Computed values

Crystal, Symmetry, System, Functional, Remark, Result
CaPd2Sb, R-3m, -, DFT (r2SCAN), doubtful: two programs disagree under PBEsol, "ħω_p,c 2.773 eV; ρλ figure of merit for c-axis transport 31.72 10⁻¹⁶ Ω m²"
InGa3Te3S, P3m1, -, rVV10, -, lowest optical phonon frequency at Γ (imaginary shown as negative) 17.31 1/cm
Pd2Cd5Au, Cmmm, -, hybrid DFT (HSE06), -, calculated energy gap 0.00 eV
HgZnSeTe, P3m1, -, hybrid DFT (HSE06), -, formation energy -0.48 eV atom⁻¹
CsLiNiF6, P312, on the lattice of CsLiPdF6, PET-OMAD-S (machine-learned potential), -, lowest optical phonon frequency at Γ (imaginary shown as negative) 47.25 1/cm
Zn4SSe3, P3m1, at 3 GPa, DFT (r2SCAN), without LO-TO splitting, highest phonon wavenumber at q = 0 (without LO–TO splitting) 332 1/cm
Sc2N, R-3m, -, LDA (VWN), -, density of states within about 0.2 eV of the Fermi energy 0.705 states/eV per atom; average electron speed at the Fermi level 2.910 10⁵ m/s
ZrSn2S4Se2, P3m1, uniaxial strain ε = -3% along [11-20], rVV10, -, strain energy 7.485 meV atom⁻¹; applied uniaxial stress (σ > 0 for tension) -3.352 GPa
Mg2SnGeAs2P2, C2, -, PET-MAD-S 1.6 (machine-learned potential), -, formation energy -0.38 eV atom⁻¹
YZrSb2, C2/m, -, HSE12, -, calculated energy gap 0.00 eV
IrRhZnSn, F-43m, -, hybrid DFT (HSE06), -, bulk modulus K 209 GPa
CsBrCl2, R-3m, -, DFT-LDA, -, calculated minimum vertical band gap 2.477 eV
AgHS, Aem2, -1.5% biaxial strain in the (100) plane, evGW0@PBEsol, -, calculated energy gap 3.24 eV
MnFeNiGa, Imm2, -, DFT (PBEsol), -, V/N 11.4 Å3/atom
BaMnGa2Ge, P4/mmm, -1.2% (100) biaxial strain, revTPSS, -, calculated energy gap 0.00 eV
Al5C3N, P63mc, -, hybrid DFT (HSE06), -, calculated minimum vertical band gap 2.450 eV
SnGe4S2Te3, Cm, -, SevenNet-0 (machine-learned potential), doubtful: it relaxed to a cell whose proportions differ from the given one's by over 8%; without LO-TO splitting, highest phonon wavenumber at q = 0 (without LO–TO splitting) 246 1/cm
Cd2MgS2Te, Imm2, -, TPSS, doubtful, reciprocal of the direction-averaged inverse hole effective mass 0.384 mₑ
Sc2InGaN4, Cmmm, +1.2% (100) biaxial strain, DFT (PBEsol), -, strain energy 4.032 meV atom⁻¹; average in-plane stress (tensile positive) 5.103 GPa
HfIn2Zn, I-4m2, -, DFT (r2SCAN), -, V/N 20.4 Å3/atom
YGaAl2N4, Pmm2, uniaxial strain ε = +2.4% along [010], r2SCAN+D3(BJ)-ATM, without LO-TO splitting, highest phonon wavenumber at q = 0 (without LO–TO splitting) 731 1/cm
Ca6SnO8, Fm-3m, -, PET-OMat-S+D3(BJ) (machine-learned potential), -, longitudinal sound speed in the polycrystalline material 7.232 km/s; transverse elastic wave velocity in the polycrystal 4.250 km/s; θ_D from elastic constants 576.2 K
Ta2MoCO2, Pm, -, r2SCAN+D3(BJ), -, density of states within about 0.2 eV of the Fermi energy 0.463 states/eV per atom
PdNi2Ga, P4/mmm, +1.6% (110) biaxial strain, PET-OMat-S (machine-learned potential), without LO-TO splitting, highest phonon wavenumber at q = 0 (without LO–TO splitting) 240 1/cm